Calculated properties

DFT (r2SCAN) run on interstitial O near the interface of amorphous Al2O3 on amorphous SiO2, 0.5 Å into the amorphous Al2O3 from interface 2, bonded to 1 O + 1 Si at charge +1, bonded to 1 Al + 1 Si at charge -2 (remark: one site in one model; the glass itself may hold the carrier; not converged with the cell's size; the same calculation in HSE06 missed its lab check) finished: transition level above valence band of amorphous Al2O3 (+1/0) = 0.17 eV